| formula | system | functional | remark | electrostatic potential of the top vacuum region relative to the bottom one [mV] | rigid-layer shear (C) mode frequency [cm^-1] | rigid-layer LBM frequency [cm^-1] |
|---|---|---|---|---|---|---|
| a bilayer of HfSSe (Se-Hf-S from the bottom) on GaSe in AbbA CaB stacking | sites lettered from the bottom, anions in capitals, strained to a common lattice | rev-vdW-DF2 | not checked against measurements | 76.6 | 11.3 | 26.0 |